Simulation summary

## amorphous indium gallium zinc oxide with an atomic ratio of In:Ga:Zn = 3:2:1, Zn atom (neighbours O at 2.00, 2.02, 2.02, 2.08 and 2.25 Å; nearest metal Zn at 2.97 Å; 2.31 Å from the defect) at interstitial H (charge 0; as H on metal; nearest metals Zn at 1.7 Å, Zn at 2.3 Å, Ga at 2.9 Å, Ga at 3.2 Å and Ga at 3.3 Å)
r2SCAN results
remark: a learned potential made the glass; the structure isn't a minimum in HSE06; this form is never the stable one in HSE06
net s spin on the atom (in its PAW sphere): -0.002 electrons
net p spin on the atom (in its PAW sphere): -0.002 electrons
net d spin on the atom (in its PAW sphere): 0.011 electrons

## amorphous indium gallium zinc oxide with an atomic ratio of In:Ga:Zn = 3:1:1, O atom (neighbours In at 2.14 Å (which has 5 O), In at 2.22 Å (5 O), In at 2.32 Å (4 O), In at 2.33 Å (6 O); 2.74 Å from the defect) at an O vacancy (charge +1; the missing O was bonded to 1 In and 3 Zn; nearest metals In at 2.1 Å, Zn at 2.2 Å, Zn at 2.5 Å, Zn at 2.7 Å and Zn at 3.3 Å)
HSE06 on r²SCAN geometries results
remark: a learned potential made the glass; it may ionize in a larger cell; this form is never the stable one in HSE06
net s spin on the atom (in its PAW sphere): 0.014 electrons
net p spin on the atom (in its PAW sphere): 0.038 electrons

## amorphous InGaZnO4 of low density (4.75 g/cm³), O atom (neighbours Ga at 1.85 Å (which has 4 O), In at 2.20 Å (4 O), In at 2.22 Å (5 O), In at 2.32 Å (4 O); 2.76 Å from the defect) at an O vacancy holding one H (charge 0; as H on metal; the missing O was bonded to 1 In, 1 Ga and 1 Zn; nearest metals In at 1.7 Å, Zn at 2.2 Å, Zn at 3.2 Å, In at 3.4 Å and Ga at 3.4 Å)
HSE06 on r²SCAN geometries results
remark: a learned potential made the glass; this form is never the stable one in HSE06
net s spin on the atom (in its PAW sphere): 0.006 electrons
net p spin on the atom (in its PAW sphere): 0.042 electrons

## amorphous indium gallium zinc oxide with an atomic ratio of In:Ga:Zn = 10:1:1, In atom (neighbours O at 2.04, 2.07, 2.11 and 2.14 Å; nearest metal Ga at 3.26 Å; 2.46 Å from the defect) at an O vacancy (charge +1; the missing O was bonded to 3 In and 1 Ga; nearest metals Ga at 1.9 Å, In at 2.3 Å, In at 2.5 Å, In at 2.8 Å and In at 3.5 Å)
r2SCAN results
remark: a learned potential made the glass; this form is never the stable one in HSE06
net s spin on the atom (in its PAW sphere): 0.005 electrons
net p spin on the atom (in its PAW sphere): 0.005 electrons
net d spin on the atom (in its PAW sphere): 0.005 electrons

## amorphous indium gallium oxide with an atomic In:Ga ratio of 1:1, In atom (neighbours O at 2.04, 2.06, 2.13, 2.18 and 2.27 Å; nearest metal Ga at 3.01 Å; 5.11 Å from the defect) at an O vacancy (charge +1; the missing O was bonded to 2 In and 1 Ga; nearest metals In at 2.0 Å, Ga at 3.1 Å, In at 3.1 Å, Ga at 3.2 Å and Ga at 3.2 Å)
HSE06 on r²SCAN geometries results
remark: a learned potential made the glass; this form is never the stable one in HSE06
net s spin on the atom (in its PAW sphere): 0.004 electrons
net p spin on the atom (in its PAW sphere): 0.002 electrons
net d spin on the atom (in its PAW sphere): 0.001 electrons

## amorphous indium gallium zinc oxide with an atomic ratio of In:Ga:Zn = 1:1:2, In atom (neighbours O at 2.03, 2.14, 2.18, 2.23, 2.26 and 2.55 Å; nearest metal Ga at 2.86 Å; 4.3 Å from the defect) at an O vacancy (charge +1; the missing O was bonded to 2 Ga and 1 Zn; nearest metals Ga at 1.5 Å, Ga at 1.8 Å, Zn at 2.0 Å, In at 3.2 Å and Zn at 3.2 Å)
HSE06 on r²SCAN geometries results
remark: a learned potential made the glass; the structure isn't a minimum in HSE06; this form is never the stable one in HSE06
net s spin on the atom (in its PAW sphere): 0.002 electrons
net p spin on the atom (in its PAW sphere): 0.000 electrons
net d spin on the atom (in its PAW sphere): 0.001 electrons

## amorphous In-Ga-Zn oxide (In:Ga:Zn = 5:1:3), O atom (neighbours Zn at 2.03 Å (which has 4 O), Zn at 2.06 Å (4 O), In at 2.24 Å (5 O), In at 2.26 Å (5 O); 2.94 Å from the defect) at an O vacancy (charge +1; the missing O was bonded to 4 In; nearest metals In at 2.0 Å, In at 2.0 Å, In at 2.3 Å, In at 3.6 Å and In at 3.7 Å)
LAK on r²SCAN geometries results
remark: a learned potential made the glass; it may ionize in a larger cell; this form is never the stable one in HSE06
net s spin on the atom (in its PAW sphere): 0.004 electrons
net p spin on the atom (in its PAW sphere): 0.039 electrons

## amorphous In-Ga-Zn oxide (In:Ga:Zn = 1:1:4), Zn atom (neighbours O at 1.90, 1.93, 1.96 and 2.07 Å; nearest metal Zn at 3.05 Å; 3.33 Å from the defect) at interstitial H (charge 0; as H on metal; nearest metals Zn at 1.8 Å, Zn at 1.8 Å, Ga at 3.1 Å, In at 3.1 Å and Zn at 3.2 Å)
HSE06 on r²SCAN geometries results
remark: a learned potential made the glass; the structure isn't a minimum in HSE06; this form is never the stable one in HSE06
net s spin on the atom (in its PAW sphere): -0.001 electrons
net p spin on the atom (in its PAW sphere): -0.001 electrons
net d spin on the atom (in its PAW sphere): 0.002 electrons

## amorphous gallium zinc oxide with an atomic Ga:Zn ratio of 1:2, Zn atom (neighbours O at 1.82, 1.93 and 2.05 Å; nearest metal Zn at 2.51 Å; 2.3 Å from the defect) at an O vacancy (charge +1; the missing O was bonded to 1 Ga and 3 Zn; nearest metals Zn at 2.0 Å, Zn at 2.1 Å, Zn at 2.3 Å, Zn at 3.0 Å and Ga at 3.0 Å)
HSE06 on r²SCAN geometries results
remark: a learned potential made the glass; this form is never the stable one in HSE06
net s spin on the atom (in its PAW sphere): 0.022 electrons
net p spin on the atom (in its PAW sphere): 0.040 electrons
net d spin on the atom (in its PAW sphere): 0.014 electrons

## amorphous gallium zinc oxide with an atomic Ga:Zn ratio of 5:1, Ga atom (neighbours O at 1.85, 1.87, 1.91 and 1.94 Å; nearest metal Ga at 2.66 Å; 2.3 Å from the defect) at an O vacancy holding one H (charge 0; as H on metal; the missing O was bonded to 2 Ga and 2 Zn; nearest metals Zn at 1.8 Å, Ga at 1.9 Å, Zn at 2.2 Å, Ga at 2.3 Å and Ga at 3.2 Å)
LAK on r²SCAN geometries results
remark: a learned potential made the glass; this form is never the stable one in HSE06
net s spin on the atom (in its PAW sphere): 0.022 electrons
net p spin on the atom (in its PAW sphere): 0.055 electrons
net d spin on the atom (in its PAW sphere): 0.023 electrons

## amorphous Ga-Zn oxide (Ga:Zn = 1:5), Zn atom (neighbours O at 1.91, 2.01, 2.03 and 2.06 Å; nearest metal Zn at 2.74 Å; 5.19 Å from the defect) at an O vacancy (charge +1; the missing O was bonded to 4 Zn; nearest metals Zn at 1.6 Å, Zn at 2.1 Å, Zn at 2.7 Å, Zn at 2.7 Å and Ga at 3.2 Å)
LAK on r²SCAN geometries results
remark: a learned potential made the glass; this form is never the stable one in HSE06
net s spin on the atom (in its PAW sphere): 0.002 electrons
net p spin on the atom (in its PAW sphere): 0.001 electrons
net d spin on the atom (in its PAW sphere): 0.002 electrons

## amorphous indium zinc oxide with an atomic In:Zn ratio of 1:2, Zn atom (neighbours O at 2.00, 2.01, 2.08, 2.21 and 2.35 Å; H at 1.81 Å; nearest metal Zn at 3.01 Å; 1.81 Å from the defect) at interstitial H (charge 0; as H on metal; nearest metals Zn at 1.8 Å, Zn at 1.8 Å, Zn at 1.9 Å, Zn at 2.8 Å and In at 3.2 Å)
LAK on r²SCAN geometries results
remark: a learned potential made the glass; this form is never the stable one in HSE06
net s spin on the atom (in its PAW sphere): -0.004 electrons
net p spin on the atom (in its PAW sphere): 0.001 electrons
net d spin on the atom (in its PAW sphere): 0.054 electrons